{"formula": "chalcopyrite CuBSe2", "sg": "I-42d", "xc": "PBEsol", "median optical transition energy [eV]": 4.488}
{"formula": "Cr₂As", "sg": "Fm3̄m, no. 225", "xc": "PBEsol", "remark": "not the ground state", "formation energy per atom [eV per atom]": 0.3}
{"formula": "Ru2Al3", "sg": "I4/mmm", "xc": "PET-OMat-S (machine-learned potential)", "formation energy per atom [eV per atom]": -0.7}
{"formula": "Ti₂Nb₂MoCo₃", "sg": "P4mm, no. 99", "case": "2/2 superlattice", "xc": "PET-OMat-S (machine-learned potential)", "average volume per atom [A^3/atom]": 15}
{"formula": "Rb2ZrI3Br3", "sg": "R3m", "case": "1 + 1 superlattice", "xc": "LDA", "hole effective mass (harmonic mean over directions) [mₑ]": 0.534}
{"formula": "LuSe₂", "sg": "P4/nmm, no. 129", "xc": "HSE06", "calculated VBM–CBM gap [eV]": 0.0}
{"formula": "NaAgCdSe₂", "sg": "P3m1, no. 156", "xc": "WC", "average volume per atom [A^3/atom]": 24}
{"formula": "LaDyCo₄B₂C₂", "sg": "Amm2, no. 38", "case": "1/1 superlattice", "xc": "HSE06", "remark": "not the ground state", "calculated VBM–CBM gap [eV]": 0.0}